[r2SCAN] SrCaScAg4Ge3 (I212121): average bond length from Sr to its 12 closest atoms = 3.349 Å
[r2SCAN] orthorhombic SrCa3Sc2Ag8Ge6 (Fmm2): average bond length from Sr to its 12 closest atoms = 3.339 Å